Simulation summary

Crystal	Symmetry	Theory	Shear modulus [GPa]	Young's modulus [GPa]
Zr8N7	P4/mmm, #123	r2SCAN	137	344
Sc5As2Te4	P2/m, #10	r2SCAN	41	101